Simulation summary

formula  case  functional  remark  transition-state energy relative to the separately adsorbed products [eV]
dissociation of adsorbed HCHO into adsorbed HCO and H on Ru(0001) with 1.3 preadsorbed ethylbenzene molecules per nm²  1.59 nm² cell, PhEt: ethylbenzene  RPBE//rev-vdW-DF2  an adsorbed state may be short-lived  0.60